Computed values

compound & space group & theory & result \\
\hline
CsOsF6 & R-3m & DFT-PBEsol & C$_{44}$ 3.09 GPa; maximum site-projected spin moment 1.587 Bohr magnetons; Voigt-Reuss-Hill Poisson ratio ν$_{VRH}$ 0.313; isotropic aggregate V$_P$ 2.064 km s⁻¹; polycrystalline shear wave velocity 1.077 km s⁻¹; Θ$_D$ (elastic) 135.0 K \\
SnCuNb$_4$ & I422, tetragonal & SevenNet-0 (machine-learned potential) & C$_{44}$ 52.80 GPa; Voigt-Reuss-Hill Poisson ratio ν$_{VRH}$ 0.399; isotropic aggregate V$_P$ 5.434 km s⁻¹; polycrystalline shear wave velocity 2.227 km s⁻¹; Θ$_D$ (elastic) 286.8 K \\
Pb$_2$AsI & R-3m, rhombohedral & PET-OMAD-S (machine-learned potential) & C$_{44}$ 22.10 GPa; Voigt-Reuss-Hill Poisson ratio ν$_{VRH}$ 0.318; isotropic aggregate V$_P$ 2.623 km s⁻¹; polycrystalline shear wave velocity 1.356 km s⁻¹; Θ$_D$ (elastic) 142.6 K \\
Co3TlAl2 & P4/mmm & PET-OMat-S (machine-learned potential) & C$_{44}$ 59.96 GPa; Voigt-Reuss-Hill Poisson ratio ν$_{VRH}$ 0.306; isotropic aggregate V$_P$ 4.972 km s⁻¹; polycrystalline shear wave velocity 2.630 km s⁻¹; Θ$_D$ (elastic) 369.9 K \\